Simulation summary

Compound & Symmetry & Theory & Volume [Å3/atom] \\
\hline
monoclinic Pd13Ga5 & C2/m, No. 12 & DFT-PBE & 15.1 \\